Computed values

## alpha-aluminum(III) oxide, La-on-Al substitution paired with a Zr-on-Al substitution, charge -1, spin 1, about C1 symmetry, nucleus: La with 8 O at 2.16 to 3.06 Å, part of the defect, 2.79 Å from the atom with the most spin
r2SCAN on HSE06 geometries results
atomic spin population (Voronoi partitioning): 0.324 electrons

## In-Ga-Zn oxide (amorphous, 2:3:1 metal atomic ratio), In atom (bonded to 5 O; to 6 O without the defect; 2.36 Å from the defect) at an O vacancy (charge +2; the missing O was bonded to 4 In; nearest metals In at 2.0 Å, In at 2.3 Å, In at 2.3 Å, In at 2.4 Å and Ga at 3.8 Å)
r2SCAN results
remark: such values missed their lab check, which had only other elements; a learned potential made the glass; includes a lasting rearrangement of the glass
indium-115 quadrupolar coupling C_Q: -188 MHz
asymmetry η_Q of the quadrupole coupling tensor: 0.65

## individual Cr atom on the (0001) surface of Mg
r2SCAN+rVV10 results
nearest-neighbour distance to Mg at the saddle point for the most facile hop: 2.79 Å
height above the topmost atom of the clean surface at the saddle point of the lowest-barrier hop: 1.99 Å
magnitude of the adatom's Hirshfeld spin moment at the transition state of the lowest-barrier hop: 4.86 μ_B

## a free-standing (001) film of 6 cation layers cut from polar orthorhombic (Pca21) Hf0.5Zr0.5O2, polar axis c, Hf and Zr in alternate planes, 1×2 cell, with 2 × (OH⁻ added on the positive face and H⁺ added on the negative face), doped with 2 Ga for Hf and 1 O vacancy per 53 Å² cell, dopants in the outermost cation layer at the polarization's negative face
one-shot HSE06 on r2SCAN+rVV10 orbitals and geometries results
remark: the same calculation in r2SCAN+rVV10 missed its lab check; includes a lasting rearrangement of the host; the doped film is only metastable with the dopants in the middle; includes a lasting rearrangement of the host with the dopants in the middle; includes a rearrangement of a face with the dopants in the middle
segregation energy of Ga from the film's middle, negative if favorable: -0.678 eV per Ga

## ordered In₀.₂₅Al₀.₇₅P (space group P4̄3m), interstitial Si atom, atomically ordered alloy
r2SCAN with HSE06 band edges results
remark: a lower state may be missing; the guest may have taken a host atom's site
zero-phonon line energy E_ZPL for capture of an electron by the defect with charge +1: 1.33 eV
E_rel (e⁻ capture at q = +1): 0.45 eV
free-to-bound emission linewidth at room temperature (electron capture in charge state +1): 0.38 eV

## Mo at the coincidence interface of Ir(111) with bcc Ta(110), one solute atom per 0.77 nm², matched at 6:5 surface cells, rotated by 19.5°, Ta strained by 0.8% and -1.3%
PBEsol results
remark: the same calculation in r2SCAN missed its lab check; an idealized interface, with no sites tried inside the Ta; the conductor would break within itself first
free-surface minus interface segregation energy per solute atom (Rice-Wang, negative = embrittling), with the solute on the Ta fracture surface: 2.50 eV

## amorphous InGaO_x (In/Ga = 1/5), O atom (bonded to 3 Ga; 2.53 Å from the defect) at an O vacancy holding one H (charge -1; as H on metal; the missing O was bonded to 1 In and 2 Ga; nearest metals Ga at 1.3 Å, Ga at 2.0 Å, In at 2.2 Å, Ga at 3.5 Å and Ga at 3.6 Å)
HSE06 on r2SCAN geometries results
remark: such values missed their lab check; a learned potential made the glass; metals trap two of the electrons, and in HSE06 such forms are almost never as stable as charge +1
¹⁷O quadrupole coupling constant (C_Q): 4.63 MHz

## H transfer to the surface (Si₂H₆* → SiH₃SiH₂* + H*) on the Si-terminated (112) slab of tetragonal WSi₂ with a preadsorbed F layer of 16.9 atoms nm⁻², cell cross-section 1.24 nm^2
optB88-vdW//rev-vdW-DF2 results
remark: the same calculation in rev-vdW-DF2 missed its lab check on clean surfaces' barriers; the surface itself rearranges; the layer rearranges into a lower form than its reference; the layer has a lower arrangement that the search missed; counts from the reactant's rearranged layer; the top may be too high, as its layer is in a higher form than the reactant's; may include a further rebuilding of the surface
energy barrier for the surface reaction from the adsorbed initial state: 1.61 eV
reverse reaction barrier with respect to separately adsorbed products: 1.14 eV

## otherwise clean Si(001)-2×1, band of the Si-Cl stretch of Cl bonded to Si (one mode per cell) at the reacting site before the step Cl* + H* → HCl(g) (at the two atoms of one dimer (Si-Cl and Si-H)), 2.4 nm² cell
PBEsol results
remark: not checked against measurements; rough, from few k-points
absolute IR intensity A per cell (E ∥ surface, both directions summed): 57 km/mol

## near-interface carbon interstitial in SiO₂/4H-SiC(11̄00), amorphous SiO₂ side of interface 2, depth 1.0 Å, bound to 1 C and 3 Si in the +2 charge state, 1 C and 2 Si in the -2 state
HISS results
remark: one site in one model; one charge is only metastable; includes a wider rearrangement of the stack; the defect moves or rebonds away from this site; not converged with the cell's size; its depth differs with its charge; the same calculation in HSE06 missed its lab check
E(0/-2) − E_V in terms of the 4H-SiC valence band edge: 4.32 eV

## gaseous SiF3(NH2), name: aminotrifluorosilane
G0W0@ωB97X-D3(BJ)//ωB97X-D3(BJ) results
remark: not checked against measurements
electron binding energy of occupied level 9, numbered downward from the highest with degenerate levels taken together: 20.4 eV
electron binding energy of occupied level 10, numbered downward from the highest with degenerate levels taken together: 28.2 eV
electron binding energy of occupied level 11, numbered downward from the highest with degenerate levels taken together: 37.7 eV
electron binding energy of occupied level 12, numbered downward from the highest with degenerate levels taken together: 38.5 eV

## anatase titanium(IV) oxide, N-on-O substitution paired with an Y-on-Ti substitution, energetically preferred configuration in each charge state
DD-r2SCAN results
remark: the pair may not be bound; its two charges lie on unlike sites or axes; not checked against measurements
transition level ε(+1/-2) measured from the VBM: 2.55 eV
dε(+1/-2)/dP, referenced to the VBM: -6 meV/GPa
pressure derivative of the (+1/-2) level depth below the conduction-band minimum: 4 meV/GPa

## interstitial O at the (112̄2) twin boundary in TaN with the WC structure, energetically preferred interstitial position, 0.84 nm² of boundary area per solute atom
r2SCAN results
remark: not checked against measurements
segregation energy referenced to an interstitial site in bulk TaN (negative values favor segregation): -3.88 eV

## amorphous GaZnO_x (Ga/Zn = 1/5), Zn atom (bonded to 4 O; 3.38 Å from the defect) at interstitial H (charge -1; as a hydroxyl; nearest metals Zn at 2.3 Å, Zn at 2.5 Å, Zn at 2.8 Å, Zn at 3.0 Å and Zn at 3.4 Å)
r2SCAN results
remark: such values missed their lab check; a learned potential made the glass; metals trap two of the electrons, and in HSE06 such forms are almost never as stable as charge +1; includes a lasting rearrangement of the glass
nuclear quadrupole coupling constant C_Q of ⁶⁷Zn: 45.8 MHz
asymmetry η_Q of the quadrupole coupling tensor: 0.61

## In-Ga-Zn oxide (amorphous, 2:1:2 metal atomic ratio), O atom (bonded to 1 In, 1 Ga and 1 Zn; 2.80 Å from the defect) at an O vacancy (charge +2; the missing O was bonded to 1 In, 1 Ga and 1 Zn; nearest metals Zn at 2.7 Å, Zn at 2.7 Å, Ga at 2.8 Å, In at 3.1 Å and Ga at 3.6 Å)
HSE06 on r2SCAN geometries results
remark: such values missed their lab check; a learned potential made the glass; includes a lasting rearrangement of the glass
¹⁷O quadrupole coupling constant (C_Q): 5.55 MHz

## As on Ga's site with added H near the interface of Al2O3 on As-terminated In0.5Ga0.5As(001), 5.5 Å inside the In₀.₅Ga₀.₅As from interface 1, where its top As-terminated (001) surface meets Al₂O₃
TASK results
remark: one site in one model; a metastable level in HSE06; the same calculation in HSE06 missed its lab check
thermodynamic charge transition level ε(0/-1) referenced to the In₀.₅Ga₀.₅As valence band maximum: 0.59 eV

## elemental iron (space group Im3̄m), under uniaxial tension along [110], all other stress components relaxed
PBEsol results
remark: past the first instability in PBEsol
length of the most stretched Fe–Fe bond at 30% tensile strain: 2.863 Å
length of the most stretched Fe–Fe bond at 32.5% tensile strain: 2.905 Å
length of the most stretched Fe–Fe bond at 35% tensile strain: 2.947 Å
length of the most stretched Fe–Fe bond at 37.5% tensile strain: 2.990 Å
length of the most stretched Fe–Fe bond at 40% tensile strain: 3.034 Å

## the second transition state in the aqueous cleavage of the Si-N bond of Si(OH)2F-NHSiH3 (a cluster model of silicon nitride) by H2F3⁻, 3 further explicit waters, etchant at 1 mol/L, associative path; at this point: Si-N breaks
B3LYP-D4/C-PCM results
Si–N(leaving group) distance: 2.629 Å
magnitude of the imaginary vibrational frequency: 69 cm-1

## atomic H adsorbed on Al/Ni-terminated NiAl(110) precovered with 2.4 acac per nm², 1.64 nm² cell, acac: acetylacetonate
RPBE//rev-vdW-DF2 results
remark: the same calculation in rev-vdW-DF2 missed its lab check on clean surfaces; the layer rearranges into a lower form than its reference; the clean surface's cell may differ in width
change in adsorbate binding energy from the clean surface (positive = weakened, negative = strengthened): -0.07 eV

## interstitial O near the interface of Al2O3 on Ge(001), 0.5 Å into the Ge from interface 2, the lower (001) face of Ge against Al2O3, bonded to 3 Ge at charge 0, bonded to 1 Al + 2 Ge at charge -2
HSE06 results
remark: one site in one model; one charge is only metastable; includes a wider rearrangement of the stack; the defect moves or rebonds away from this site; not converged with the cell's size; its depth differs with its charge; this method missed its lab check; includes rebonding
mass-weighted atomic displacement on charge capture or emission, ΔQ (0/-2): 29.1 amu^½ Å

## Si₂Cl₆ on the Si-terminated CoSi₂(111) surface with a precoverage of 3.4 Cp per nm², cell cross-section 1.49 nm^2
rev-vdW-DF2 results
remark: the search may have missed a lower arrangement of the layer
Bader charge on the adsorbate (net): -0.03 e
adsorption-induced work function change: 0.00 eV
highest harmonic wavenumber of the adsorbate: 596 cm-1

## ordered Hf₀.₅Zr₀.₅O₂ (space group Pc), Sc-on-Hf substitution paired with a missing O atom, polar orthorhombic phase, Hf and Zr in alternate (001) planes, charge +2, spin 1/2, on the O site with 2 Hf and 1 Zr at a mean 2.11 Å, about C1 symmetry, nucleus: Sc with 6 O at 2.05 to 2.24 Å, part of the defect, 2.24 Å from the atom with the most spin
r2SCAN on HSE06 geometries results
remark: not checked against measurements; the sign means little, as η is near 1
C_Q(⁴⁵Sc): -32.1 MHz

## individual Mg atom on the (100) surface of Au
RPBE results
remark: the same calculation in r2SCAN+rVV10 missed its lab check on metal adatoms
E_ad, free-atom reference (negative for exothermic adsorption): -2.034 eV

## splitting of surface-bound NiCl₂ into surface-bound NiCl and Cl on the Ni/Si-terminated (111) face of NiSi already carrying 2.6 adsorbed hydrogen atoms per square nanometer, cell cross-section 1.16 nm^2
RPBE//rev-vdW-DF2 results
remark: the layer rearranges into a higher form than its reference, and a lower one may exist; it may split as it lands
energy barrier for the surface reaction from the adsorbed initial state: 0.50 eV